First-principles data

RbTlClBr (space group P4/mmm, No. 123) | r²SCAN | lattice constant a 4.736 Å | lattice constant c 6.614 Å
Ag3Au5Sn (space group Imm2, No. 44) | r²SCAN | volume 18.1 Å³/atom
χ-WCo3, silicon-for-cobalt substitution (Si_Co), 1 of 18 replaced | GGA-PBEsol | density of states within about 0.4 eV of the Fermi level 0.845 states/eV per atom | net spin moment of the cell 0.000 μB | largest spin moment on one atom 0.000 μB
La9Ga4 (101) surface (space group I4/m, No. 87), 4.7 Å thick | GGA-PBEsol | work function 2.83 eV
CsKS (100) surface (space group P4/nmm, No. 129), 12.6 Å thick | MVS | computed smallest direct gap 2.658 eV
Co3Ag2Cu3 (space group Cm), neutral Co vacancy (next to 5 Ag, 2 Co and 5 Cu), 24-atom cell, from the pure elements | HSE (remark: doubtful: it includes the strain energy of another functional's geometry) | defect formation energy 0.27 eV
CaMnFeC2 (space group Fdd2) | TM | density of states within about 0.4 eV of the Fermi level 0.540 states/eV per atom | spin polarisation near the Fermi level -29.56 % | largest spin moment on one atom 0.835 μB
Ta2RuSi2 (space group C2/m), Cu substituting for Ru, 1 in 6 | MS-PBEl (remark: doubtful: it includes the strain energy of another functional's geometry) | substitution energy 2.40 eV